DFT results

Task: estimate the r²SCAN result for Sn2Pd2NbSc (space group Pmn2_1).
Answer: shear modulus 56.3 GPa, Young's modulus 147 GPa, Poisson ratio 0.31, density 7.89 g/cm³, hydrostatic bulk modulus 126 GPa and universal anisotropy index 0.14